GGA-PBEsol predicts that neutral silicon on the tin site (Si_{Sn}) in ordered Si0.5Ge0.25Sn0.25 (space group P-4m2) (32-atom supercell, referenced to the pure elements) has a formation enthalpy of -0.3 eV.

HSE06@PBE gives the Zn2HgCdS4 (010) surface (space group Cm) (film thickness 3.9 Å) a computed smallest direct gap of 3.452 eV.